First-principles data

Ta3V3Se4 in Amm2 by HSE06 hybrid DFT (remark: doubtful: it includes the strain energy of another functional's geometry) -> alloy formation enthalpy from the I4/mmm parent compounds Ta3Se2 and V3Se2 27.05 meV per atom